Simulation summary

Q: What does rev-vdW-DF2 give for the band of the Si-H stretch of SiH bonded to Ge and two Si (one mode per cell) at the reacting site after the step Si2H6(g) → Si2H5* + H* (at the two atoms of one dimer (bare Si and bare Ge)) on Si(001)-(2×1) surface terminated with hydrogen except at the reaction site (supercell cross-section 2.4 nm²) (remark: not checked against measurements; the product may have lower forms)?
A: The infrared intensity (per cell, field normal to the surface) is 11 km/mol.

Task: estimate the GGA-PBEsol result for the band of the symmetric C-H stretch of CH3 bonded to Si (9 modes per cell) on amorphous SiO2 with 2.1 OSiMe3 and 2.1 OH per nm² (1.5 nm² cell) (remark: not checked against measurements; one small patch, and a learned potential made the glass).
Answer: infrared intensity (per cell, field normal to the surface) 10 km/mol